DFT results

- nitrided SiO2 on the polar faces of 4H-SiC, Si atom (bonded to 1 O at 1.65 Å and 3 C at 1.87 to 1.88 Å; 0.7 Å into the 4H-SiC from the interface at the Si face (0001) of 4H-SiC) in a stack: PBEsol ΔSCF on HSE06 geometries (remark: atoms' shifts narrowly missed their lab check; one small model of the interface; the frozen core made Si's shifts 12% too large in test molecules) Si 2p core-level shift with respect to the mean binding energy in the 4H-SiC interior 0.45 eV, Si 2p core-level shift in the initial-state approximation with respect to the average line inside the 4H-SiC 0.15 eV, final-state screening component of the Si 2p XPS shift from the mean line in the bulk-like region of the 4H-SiC 0.30 eV
- perovskite BaTiO3, (001) film at -1% biaxial strain, space group Cm, pseudocubic axes a ≤ b, single domain at 0 K and fixed strain: r2SCAN+rVV10 with PBEsol's Born charges and ε∞ (remark: this method missed its lab check; functionals give different space groups; the cell is polar, so this may be a frozen ferroelectric's response) ⟨εs⟩ 83.1, out-of-plane static dielectric constant 29.0, static dielectric constant along a 109, static permittivity εb 111, εc(0) 28.9
- gas-phase reaction GaMe2(iPr-amd) → GaMe2 + iPr-amd, iPr-amd: N,N'-diisopropylacetamidinato: a collision-limit estimate on PBE0-D3(BJ) (remark: not checked against measurements) log10(k∞,max/s⁻¹) at 200 °C -24.2, log10(k∞,max/s⁻¹) at 300 °C -16.4, log10(k∞,max/s⁻¹) at 400 °C -11.0
- hydroxylated (-111) surface of monoclinic HfO2 with 2.3 terminal OH/nm² and 2.3 bridging OH/nm², band of the bend of OH bonded to two Hf (the 2nd highest in wavenumber of 4 such; one mode per cell) at the reacting site before the step (O)2HfCl2* + H2O → (O)2HfCl(OH)* + HCl (earlier: HfCl4 binds at O-H and loses Cl as HCl, then the grafted group loses Cl as HCl to another O-H), 1.3 nm² surface cell: DFT (PBEsol) (remark: such values missed their lab check in r2SCAN+rVV10) harmonic frequency 1076 cm-1